First-principles data

OH-terminated α-cristobalite SiO$_{2}$(101) with 4.9 single Si-OH groups per nm², band of the antisymmetric deformation of CH3 bonded to C (12 modes per cell) at the reacting site after the step O-H* + Hf(OiPr)4 → O-Hf(OiPr)3* + iPrOH, 1.6 nm² cell by PBEsol (remark: such values missed their lab check in r2SCAN+rVV10; another conformer than in r2SCAN+rVV10; the product may have lower forms) => harmonic wavenumber (intensity-weighted mean) 1419 cm-1